With r2SCAN, we obtain for InTiSrSi2 (No. 131) a net magnetization of 0.00 μ_B/atom. With r2SCAN, we obtain for WHfO4 (No. 14) a crystal density of 9.97 g cm⁻³, a formation energy with respect to competing phases of 37 meV per atom, a cohesive energy of 7.20 eV/atom and a DOS(E_F) of 0.09 per eV per atom. With HSE06, we obtain for ZnGeAsP (No. 24) a calculated direct gap E_g^dir of 1.74 eV. With r2SCAN+rVV10, we obtain for magnesium telluride (No. 164) a calculated band gap E_g of 2.51 eV. Measurements on MgTe (phase not stated) find a band gap of 3.49 eV. With r2SCAN+U, we obtain for RuNi3MgLi3O8 (No. 3) a shear modulus of 80 GPa and a tensile modulus of 201 GPa. With diffusion Monte Carlo on cohesion (with LDA's fixed nodes), we obtain for Sb5B22N22H2Br7F2 (No. 1) an atomisation energy per atom calculated with diffusion QMC of 5.73 eV/atom. Calculations on molybdenum(III) oxide (No. 167) with r2SCAN+U yield an atomic volume of 12.0 A^3/atom. With HSE06, we obtain for Na2CuO2 (Cmc21) (remark: the magnetic order is undecided) a net magnetization of 0.20 μ_B/atom. With r2SCAN, we obtain for In2GeO2 (No. 11) a ΔH_f of -1.11 eV/atom. With r2SCAN, we obtain for MnTa4C3 (No. 194) a crystal density of 13.09 g cm⁻³, a formation energy with respect to competing phases of 78 meV per atom, a cohesive energy of 7.79 eV/atom and a DOS(E_F) of 0.32 per eV per atom. Calculations on In2YN3 (No. 193) with r2SCAN yield a net magnetization of 0.00 μ_B/atom. With PBEsol+DMFT at 600 K with a fixed double counting, paramagnetic, we obtain for ZnRu4Cr3 (No. 229) (double counting: fixed, bands: pbesol, kelvin: 600) an energy gap from paramagnetic DMFT of 0.0 eV, a DMFT mass renormalization of 2.22, a DMFT Sommerfeld coefficient per mole of formula units of 74.1 mJ/(mol K²), a maximum persistent local magnetic moment along one axis in the paramagnetic state (DMFT) of 1.43 μ_B and a maximum DMFT instantaneous local moment √⟨m_z²⟩ of 2.46 μ_B.